Crystal, Case, Method, Mean indium–ring nitrogen bond length [Å], Mean In–O(hydroxo) distance [Å], Mean In–O(water) bond distance [Å], Number of hydrogen bonds donated to outer-sphere water molecules, nHB accepted from outer-shell waters
[In(C₃H₄N₂)₂(OH)(H₂O)₃]²⁺ dissolved in water, "octahedral, singlet, ligand bound by 2 ring N, protonated at ring N ×2; ligand, in any protonation state: pyrazole", B3LYP-D4/C-PCM with 12 explicit outer waters, 2.256, 2.110, 2.245, 9, 3